Computed values

| Crystal | System | Theory | Remark | Gain in integrated IR intensity per cell, taken as that of one line of matching height [km/mol] |
|---|---|---|---|---|
| Ge(100)-(2×1):H with one H bonded to each Ge of every dimer | gain peak (mostly the rock of CH3 bonded to N) in the infrared difference spectrum (after less before, reacting groups only, field normal to the surface, 20 cm-1 line width) of the step Ge-H* + Hf(NEtMe)4 → Ge-Hf(NEtMe)3* + HNEtMe, 1.3 nm² supercell | r2SCAN+rVV10 | not checked against measurements; this method's intensities are noisy on Si and Ge, and weak ones by twofold or more; the product may have lower forms | 12 |
| Si(100)-(2×1) surface made up of H–Si–Si–NH2 dimers with all NH2 groups on one side of the row | gain peak (mostly the symmetric N-H stretch of NH2 bonded to Hf and Si) in the infrared difference spectrum (after less before, reacting groups only, field normal to the surface, 20 cm-1 line width) of the step N-H* + HfCl4 → N-HfCl3* + HCl, 1.2 nm² supercell | r2SCAN+rVV10 | not checked against measurements; this method's intensities are noisy on Si and Ge, and weak ones by twofold or more; the product may have lower forms | 4.9 |
| hydroxylated (101) face of α-cristobalite SiO2 with 4.9 OH nm⁻² present as single silanols | gain peak (mostly the O-H stretch of weakly hydrogen-bonded OH bonded to Si; the higher in wavenumber of 2 such) in the infrared difference spectrum (after less before, reacting groups only, field normal to the surface, 20 cm-1 line width) of the step O-H* + HfBr4 → O-HfBr3* + HBr, 1.6 nm² supercell | r2SCAN+rVV10 | not checked against measurements; the product may have lower forms | 90 |
| β-Si3N4(0001) (NH2: 6.0 nm⁻², NH: 6.0 nm⁻²) | gain peak (mostly the rock of CH3 bonded to O) in the infrared difference spectrum (after less before, reacting groups only, field normal to the surface, 20 cm-1 line width) of the step N-H* + Hf(OMe)4 → N-Hf(OMe)3* + MeOH, 1.5 nm² supercell | r2SCAN+rVV10 | not checked against measurements; the product may have lower forms | 49 |
| hydroxylated monoclinic HfO2(-111), with 2.3 terminal OH and 2.3 bridging OH per nm² | gain peak (mostly the C-H stretch of CH bonded to two C; the lower in wavenumber of 2 such) in the infrared difference spectrum (after less before, reacting groups only, field normal to the surface, 20 cm-1 line width) of the step OH* + aniline → NHPh* + H2O, 1.3 nm² cell | r2SCAN+rVV10 | not checked against measurements; the product may have lower forms | 2.2 |
| hydroxyl-covered (0001) face of alpha-Al2O3 with 15.3 bridged OH groups/nm² | gain peak (mostly the C-H stretch of CH3 bonded to O) in the infrared difference spectrum (after less before, reacting groups only, field normal to the surface, 20 cm-1 line width) of the step O-H* + Hf(MeCp)2Me(OMe) → O-Hf(MeCp)2(OMe)* + CH4, 1.4 nm² supercell | r2SCAN+rVV10 | not checked against measurements; the product may have lower forms | 16 |